First-principles data

With HSE06 on r2SCAN+rVV10 geometries, we obtain for a freestanding (100)-oriented HfO₂ thin film 6 cation layers thick, cut from the ferroelectric orthorhombic Pca2_1 phase (P ∥ c, 1 × (O → NH) per face, 25 Å² cell) (remark: not checked against measurements; the bare film is only metastable) a surface functionalization energy per O replaced by NH (from the bare film, reactant NH₃, byproduct H₂O, negative if downhill) of 0.981 eV. Calculations on a freestanding (001)-oriented ZrO₂ thin film 6 cation layers thick, cut from the ferroelectric orthorhombic Pca2_1 phase (c-axis polarization, per 27 Å² cell: 1 extra NH₂⁻ on the positive side, 1 extra H⁺ on the negative side) with HSE06 on r2SCAN+rVV10 geometries (remark: not checked against measurements; rough, as the bare film leaves this phase) yield a reaction energy relative to the bare film per pair of charges added to the surfaces, with uptake of NH₃ (negative if favorable) of 0.184 eV.